First-principles data

We ran DFT-r2SCAN on KHAs₂O₆ in P2₁/c and found that its effective hole mass along a direction 9° from the a axis is 24 m₀.